1. SiGe (F-43m) with N on 3.12% of the Si sites (7.3×10²⁰ cm⁻³), ordered alloy, periodic array of neutral dopants, at the undoped r2SCAN lattice, no spin-orbit coupling: HSE06 on r2SCAN geometries (remark: not checked against measurements) valence-band shift ΔEv relative to the undoped crystal, aligned at the host cores -0.052 eV, VBM spectral weight 94 %, N share of the VB edge 1.7 %, doping-induced conduction band edge shift (aligned at the host cores) 0.043 eV, remaining spectral weight at the bottom of the conduction band 67 %, N contribution to the conduction band minimum 2.3 %
2. product-side complex on the gas-phase abstraction pathway from MoO2Br2 + H to MoO2Br + HBr, doublet state: PW6B95-D3(BJ)//ωB97X-D3(BJ) (remark: not checked against measurements) enthalpy relative to the separated reactants at 298 K -62.7 kJ/mol
3. pristine TiN(100), surface Ti atom (bonded to 5 N, and to C of the adsorbate; 0.1 Å below the adsorbate-free surface's top heavy atom; one of 2 alike) beside intact adsorbed AlMe3, surface coverage 0.86 nm⁻²: r2SCAN+rVV10 shortest Ti-N bond distance 2.06 Å, length of the longest titanium–nitrogen bond 2.19 Å, r(Ti_surf–C_ads) 2.62 Å
4. amorphous InGaZnO4 (a-InGaZnO4), Ga atom (bonded to 4 O; 3.25 Å from the defect) at an O vacancy holding one H (charge -1; as H on metal; the missing O was bonded to 1 In and 3 Zn; nearest metals Zn at 1.7 Å, Zn at 1.9 Å, Zn at 2.6 Å, In at 3.1 Å and Ga at 3.3 Å): HSE06 on r2SCAN geometries (remark: such values missed their lab check; a learned potential made the glass; metals trap two of the electrons, and in HSE06 such forms are almost never as stable as charge +1) ⁷¹Ga QCC (C_Q) 30.4 MHz
5. isolated slab with 6 metal-atom layers built from bulk P21/c Hf0.5Zr0.5O2 in the (100) orientation, alternating Hf/Zr layers, coverage of 2 HF per 27 Å² surface cell on each side: LDA on r2SCAN+rVV10 geometries (remark: not checked against measurements; sensitive to the arrangement of H) magnitude of the vacuum potential step across the slab 0.00 eV
6. reaction WH2Cp2* → WHCp2* + H* on W(110): rev-vdW-DF2 (remark: this method puts whole depositions too far uphill) ΔE of reaction with adsorbates at infinite separation -0.16 eV
7. amorphous HfO2 surface with an OH density of 6.7 nm⁻², reaction Hf(NMe2)4 → HfC8H24N4(H)* (in which the surface's O-H bond parts, with what it took from the surface in brackets; Hf(NMe2)4 = tetrakis(dimethylamido)hafnium) at a full inhibitor layer of 3-hexyne (bound by hexyne + H* → C6H11*; 2.5 per nm²), 1.19 nm² supercell: rev-vdW-DF2//r2SCAN+rVV10 (remark: not checked against measurements; a product has no bond to the surface, and might desorb; one patch of a glass that a learned potential made) energy change of reaction from isolated reactants to adsorbed products -0.25 eV
8. amorphous indium-gallium oxide (3:1 In:Ga), O atom (bonded to 2 In and 2 Ga; 3.43 Å from the defect) at interstitial H (charge -1; as a hydroxyl; nearest metals In at 2.6 Å, In at 2.7 Å, In at 2.8 Å, In at 2.9 Å and In at 3.1 Å): LAK on r2SCAN geometries (remark: such values missed their lab check; a learned potential made the glass; it may ionize in a larger cell; metals trap two of the electrons, and in HSE06 such forms are almost never as stable as charge +1) C_Q(¹⁷O) 2.87 MHz
9. a free-standing (001) film of 6 cation layers cut from polar orthorhombic (Pca21) ZrO2, polar axis c, with 1 × (F⁻ added on the positive face and H⁺ added on the negative face) per 27 Å² cell: r2SCAN+rVV10 (remark: not checked against measurements; sensitive to the arrangement of H; the k-mesh can miss a band edge) surface ionization energy at the positive end of the polarization 6.21 eV, IP (P⁻ surface) 6.44 eV, electron affinity (positive polarization face) 2.70 eV, electron affinity (EA) on the face with negative polarisation charge 2.92 eV, calculated band gap (counting any surface states) 3.52 eV
10. otherwise H-terminated Ge(001)-(2×1), reaction SiH2Cl2(g) → SiHCl2* + H* (dissociative adsorption) at the two atoms of one dimer (bare Ge and bare Ge), 2.56 nm² surface cell: HSE06-D3(BJ)//r2SCAN+rVV10 (remark: not checked against measurements) adsorption energy before reaction (negative if bound) -0.58 eV, energy change on going from the separated reactants to the product -1.95 eV
11. diamond cubic Si in Fd-3m, interstitial Co, with the pure elements as reservoirs: HSE06 (remark: a lower state may be missing; a hybrid suits this metal reservoir poorly; not checked against measurements) formation energy ΔEf with the Fermi level at the center of the bandgap 0.80 eV, lowest-formation-energy charge state at midgap 1 e, defect formation energy at the valence band maximum (q = +1) 0.23 eV, defect formation energy at the valence band maximum (q = 0) 1.34 eV
12. an extra Co atom in amorphous SiOCN with 11% H, charge 0, mean over cells' lowest sites: PBEsol on r2SCAN geometries (remark: not checked against measurements; the glass is a bond-switching model; this method may prefer other sites) solution energy relative to bulk Co 2.21 eV, E_sol vs. isolated Co atom -3.61 eV
13. Cd–La pair (neutral atoms, isolated), lowest-energy state found, μ > 0 for La(δ+) polarity: scalar-relativistic r2SCAN μ(R = 1.4 Å) 6.81 D, μ(R = 1.5 Å) 6.37 D, μ(R = 1.6 Å) 6.20 D, μ(R = 1.8 Å) 5.40 D, μ(R = 2 Å) 4.24 D, μ(R = 2.2 Å) 3.29 D
14. gas-phase dissociation Nb(NtBu)F2⁻ → Nb(NtBu)F⁻ + F: ωB97M-V//ωB97X-D3(BJ) (remark: not checked against measurements; a ground state's spin is unsure) 0 K dissociation energy 6.54 eV
15. gas-phase reaction TeMe(NiPr2) → TeMe + NiPr2: a collision-limit estimate on CCSD(T)//PBE0-D3(BJ) (remark: not checked against measurements; spin-orbit coupling is treated only roughly) log10(k∞,max/s⁻¹) at 200 °C 0.3, log10(k∞,max/s⁻¹) at 300 °C 3.6, log10(k∞,max/s⁻¹) at 400 °C 5.9
16. aqueous-phase silicon–nitrogen bond hydrolysis assisted by H3PO4 in silicon nitride modeled as the Si(OH)2F-NHSiH3 cluster, 3 additional explicit H₂O, etchant at 1 mol L⁻¹, associative reaction path: PBE0-D3(BJ)/SMD//B3LYP-D4 (remark: this method missed its lab check; ωB97M-V's Si-N barriers are far below those from measured etch rates) activation free energy at 25 °C (largest rise from the reactants or any earlier minimum) 37.7 kJ/mol, log10 of the reaction rate per bond in 1/s from the Eyring equation at 25 °C with 1 M etchant 6.2